First-principles data

| crystal | symmetry | case | method | minimum C-Nb distance [angstrom] | minimum C-N distance [angstrom] | d(C–nearest ideal Nb site) [angstrom] | C hop length [angstrom] |
|---|---|---|---|---|---|---|---|
| NbN | P-6m2 | C(i) migration, C on the N site with that atom kicked out in the ground state, at the highest saddle point for 3D diffusion, where C has 3 Nb and 4 N neighbors | DFT-r2SCAN | 1.91 | 1.98 | 1.67 | 0.68 |